* indium gallium zinc oxide [P2/m], (H(i)–O(i)) defect complex, Ga and Zn ordered in rows, charge +1, C1 symmetry, local vibrational mode: the 3rd highest of 4, shared by the defect's O and H: PBEsol at r2SCAN's lattice (remark: its lab check passed, but had no case like this) harmonic vibrational frequency 963 cm⁻¹
* dissociation of PtCl2(CO)2⁺ into PtCl2(CO) and CO⁺ in the gas phase: ωB97M-V//ωB97X-D3(BJ) (remark: not checked against measurements) E_diss at 0 K 6.23 eV
* monoclinic hafnium dioxide, point defect Sr(Hf), total magnetic moment 2 μB for q = +2 and 1 μB for q = +1, metastable configuration at q = +2: DD-r2SCAN (remark: such values missed their lab check) effective phonon energy at charge +2, +2/+1 configuration coordinate 25 meV, lattice relaxation energy in charge state +1, starting from the relaxed structure of charge state +2 1.43 eV, SHR in charge state +1, from the geometry of charge state +2 44, effective phonon energy at charge +1, +2/+1 configuration coordinate 28 meV, emission linewidth at 0 K for electron capture by the +2 charge state 0.55 eV
* perovskite BaTiO3, (001) film at -1% biaxial strain, space group Cm: r2SCAN+rVV10 (remark: not checked against measurements; functionals give different space groups) effective number of nearest neighbors around Ti 5.2, maximum Ti displacement from the ideal position 0.18 Å, maximum O displacement from the ideal position 0.04 Å
* α-quartz silicon(IV) oxide [P3221], (C(O)–Ga(Si)) defect complex, charge 0, spin 1/2, about C1 symmetry, nucleus: Si with 3 O at 1.61 to 1.62 Å and 1 C at 1.83 Å, 1.83 Å from the atom with the most spin: HSE06 (remark: the isotropic part lacks core polarization) smallest-magnitude principal value of the ²⁹Si hyperfine tensor 41.0 MHz, median-magnitude eigenvalue of A(²⁹Si) 49.6 MHz, silicon-29 hyperfine interaction along the principal axis of strongest coupling 52.5 MHz
* Ir [Fm-3m], in tension along [210], other stresses relaxed: r²SCAN (remark: past the first instability in r2SCAN) spacing of the Ir-Ir neighbours stretched most by the load at 8.8% strain in tension 2.933 Å, spacing of the Ir-Ir neighbours stretched most by the load at 10% strain in tension 2.968 Å, spacing of the Ir-Ir neighbours stretched most by the load at 11.2% strain in tension 3.005 Å, spacing of the Ir-Ir neighbours stretched most by the load at 12.5% strain in tension 3.043 Å
* WSi2 [I4/mmm], Cu on Si's site, rich limits set by the pure elements or spontaneous vacancies, ignoring other compounds: RPBE on r2SCAN geometries (remark: not checked against measurements; may not be converged with the cell's size) Cu impurity formation energy in the W-rich limit, referenced to bulk Cu 0.56 eV, Cu impurity formation energy in the Si-rich limit, referenced to bulk Cu 1.01 eV
* O at the symmetric (10-13)[1-210] tilt GB in Ru (hcp), solute in interstitial positions, 1.5 per nm² of boundary area: r²SCAN minimum O–Ru separation 1.95 Å, O solute Bader net charge -1.01 e, grain boundary expansion relative to the clean boundary, measured along the boundary normal 0.07 Å